When the Hf–O complex (Hf_Zr–Oᵢ) in monoclinic zirconia in P2₁/c (charge -1, spin 1/2, about C1 symmetry, nucleus: Zr with 8 O at 2.06 to 2.37 Å, 2.35 Å from the atom with the most spin) is calculated with DD-PBE0 on HSE06 geometries (remark: this charge is never the stable one; the isotropic part is numerically unsure by about 3 MHz; the isotropic part lacks core polarization), the isotropic component of the ⁹¹Zr hyperfine tensor is 4.26 MHz.